SnSSe [Cm, no. 8], isolated sheet, 1 monolayer by PBE+D3(BJ) => electron effective mass 0.34 m_0
Al$_{4}$MgZnO$_{8}$ [F$\bar{4}$3m, no. 216] by PBE+D3 => electron effective mass 0.35 m_0
Cd5S3Te2 [I-4m2] by PBE+D4 => electron effective mass 0.07 m_0
HgZnSeSO$_{8}$ [Pm, no. 6] by PW91 => electron effective mass 0.38 m_0
ZrSSe [C2/m, no. 12], isolated sheet, 1 monolayer by rev-vdW-DF2 => electron effective mass 0.67 m_0
theophrastite (H$_{2}$NiO$_{2}$), isolated sheet, N = 3 layers by DFT-LDA => electron effective mass 1.57 m_0
Rb$_{4}$Cl$_{3}$F [Pm$\bar{3}$m, no. 221] by PBE+D3 => electron effective mass 0.46 m_0
MgTiSnO5 [Cmc21] by DFT (PBEsol) => electron effective mass 1.34 m_0
WMoO$_{6}$ [Pm, no. 6] by rev-vdW-DF2 (remark: doubtful) => electron effective mass 0.75 m_0
Sc2AlGaN4 [Cm] by DFT (PBEsol) => electron effective mass 0.40 m_0
SnSi$_{2}$Ge$_{3}$ [Imm2, no. 44] by DFT (PBEsol) (remark: doubtful: the gap is so narrow that the bands may be inverted) => electron effective mass 0.26 m_0
NaLaSn$_{2}$O$_{6}$ [I$\bar{4}$2m, no. 121] by r2SCAN meta-GGA => electron effective mass 0.33 m_0
In2Ga2AlPAs4 [Cm] by DFT (PBEsol) => electron effective mass 0.04 m_0
CdMgZn$_{4}$Se$_{6}$ [P3m1, no. 156] by DFT-LDA => electron effective mass 0.10 m_0
SnGeSeTe [Pmc2$_{1}$, no. 26] by DFT-LDA (remark: doubtful) => electron effective mass 0.17 m_0
TlGeF$_{3}$ [P2$_{1}$/m, no. 11], isolated sheet, 1 monolayer by rev-vdW-DF2 => electron effective mass 0.93 m_0
YScAl$_{2}$N$_{4}$ [I$\bar{4}$m2, no. 119] by RPBE (remark: doubtful) => electron effective mass 0.38 m_0
LiGaS$_{2}$ [Pmn2$_{1}$, no. 31] by DFT-LDA => electron effective mass 0.28 m_0
Sc6AlGa3N10 [Amm2] by r2SCAN meta-GGA => electron effective mass 0.29 m_0
Mg$_{2}$Ti$_{3}$SnO$_{10}$ [Cm, no. 8] by DFT (PBE) (remark: doubtful) => electron effective mass 2.68 m_0
Bi$_{2}$Te$_{2}$S [R$\bar{3}$m, no. 166], isolated sheet, N = 2 layers by PBE+D3(BJ) => electron effective mass 0.08 m_0
delta-GaSe [P63mc], sheet, 1 layer by GLLB-SC => electron effective mass 0.17 m_0
SnSi$_{2}$O$_{6}$ [C2, no. 5] by DFT (PBEsol) => electron effective mass 0.57 m_0
SrCaTiSnO$_{6}$ [Pmmm, no. 47] by DFT (PBEsol) (remark: doubtful) => electron effective mass 1.73 m_0
CaSeO3 [Pnma] by DFT (PBE) => electron effective mass 1.67 m_0
Mg$_{4}$ZnO$_{5}$ [Immm, no. 71] by DFT (PBEsol) => electron effective mass 0.31 m_0
Ba$_{4}$Hf$_{3}$ZrS$_{12}$ [P$\bar{1}$, no. 2] by r2SCAN meta-GGA => electron effective mass 0.32 m_0
BaPbTiSnO$_{6}$ [F$\bar{4}$3m, no. 216] by PBE+U => electron effective mass 0.44 m_0
GaP by WC => electron effective mass 0.31 m_0 [measured: electron mass 0.25 m_e (n-type, cyclotron mass, B along [100], pulsed-field cyclotron resonance)]
ZnCdSn$_{2}$O$_{6}$ [Cm, no. 8] by SCAN => electron effective mass 0.21 m_0
Ti$_{2}$Pt$_{2}$GeSi [R3m, no. 160] by r2SCAN+rVV10+SOC => electron effective mass 0.58 m_0
ScTaPd$_{2}$Sn$_{2}$ [R3m, no. 160] by DFT (PBE) => electron effective mass 0.77 m_0